Computed values

We ran r2SCAN on HSE06 geometries on the vacancy-Fe pair (Vac_N–Fe_Ga) in GaN (charge 0, spin 2, about Cs symmetry, nucleus: Ga with 4 N at 1.91 to 1.96 Å, 3.21 Å from the atom with the most spin, mean of 2 alike) (remark: the isotropic part lacks core polarization; in a test radical the isotropic part was over 25% off the all-electron value) and found that its isotropic ⁶⁹Ga hyperfine coupling a is 5.27 MHz and its axial ⁶⁹Ga hyperfine coupling b (A∥ = a + 2b) is 0.79 MHz.